Simulation summary

Na3Sr2YbBiAs2 (Amm2); r2SCAN+rVV10; real permittivity ε′ at 633 nm 12; imaginary part of the dielectric function at 633 nm 2.4
Ga3 Rh4 Zr1 (R-3m); r2SCAN; average volume per atom 14.6 Å³/atom
Ge5 Ru3 Tm2 (Ibam); r2SCAN; real permittivity ε′ at 633 nm 12; imaginary part of the dielectric function at 633 nm 15
Na5Cr(PO4)2F2 (P-3); r2SCAN+U; nearest-neighbour P–O distance 1.52 Å; nearest-neighbour Cr–F distance 1.94 Å; nearest-neighbour Na–O distance 2.28 Å; nearest-neighbour Na–F distance 2.32 Å
Ag1 K2 S4 Ta1 (Fddd); r2SCAN+rVV10; main component Vzz of the EFG tensor at Ta -6.20 ×10²¹ V/m²; electric field gradient asymmetry η at the tantalum nucleus 0.05; size of the Ta NMR quadrupolar coupling CQ 475 MHz; highest-frequency Ta NQR line 102 MHz; main component Vzz of the EFG tensor at S 5.24 ×10²¹ V/m²; electric field gradient asymmetry η at the sulfur nucleus 0.20
Ga1 Ho1 Ni1 (Pnma); r2SCAN; nearest-neighbour Ni–Ga distance 2.47 Å; nearest-neighbour Ho–Ni distance 2.80 Å
CaLaNi8C2 (P6/mmm); r2SCAN; Bader partial charge averaged over Ca sites 1.30 e; Bader partial charge averaged over La sites 1.41 e; Bader partial charge averaged over Ni sites -0.09 e; Bader partial charge averaged over C sites -0.98 e
F9 Li2 Rb3 Zn1 (P-3m1); HSE06; calculated minimum direct band gap 0.35 eV
Sc2NbGe2 (P4/mbm); r2SCAN; average volume per atom 18.8 Å³/atom
Mo1 Se4 Ti4 (I4/m); r2SCAN; real permittivity ε′ at 633 nm 1.3; imaginary part of the dielectric function at 633 nm 19
Ge2 Sn1 Te4 (C2/m); r2SCAN+rVV10; formation energy from the elements -0.07 eV atom⁻¹
Ge12 Ni3 Y4 (Pmm2); r2SCAN; Y 4d PDOS per atom integrated over occupied states 2.2; mean energy of the filled yttrium 4d states measured from the Fermi level -2.84 eV; Ni 3d PDOS per atom integrated over occupied states 8.9; mean energy of the filled nickel 3d states measured from the Fermi level -2.57 eV; Ge 4s PDOS per atom integrated over occupied states 1.4; mean energy of the filled germanium 4s states measured from the Fermi level -8.95 eV
Y5As2O10Br (C2/m); r2SCAN shifted to the HSE06 gap; n(0) 2.02; optical dielectric constant 4.08; 589 nm refractive index 2.07; zero-frequency electronic birefringence Δn(0) 0.080; birefringence (λ = 589 nm) 0.088; νd 30
Ca5 Mn5 O24 Sr3 Ti3 (P1); r2SCAN+U; hole effective mass mh* at 3° from the b* axis 3.1 mₑ; valence-band hole effective mass at an angle of 6° to a 4.3 mₑ; hole mass 6° off the ab-plane normal 7.6 mₑ
Ir2 Si2 Tb1 (I4/mmm); r2SCAN; nearest-neighbour Ir–Si distance 2.40 Å; nearest-neighbour Tb–Si distance 3.12 Å
O7 P2 Pd2 (C2/c); r2SCAN; bulk elastic modulus 62 GPa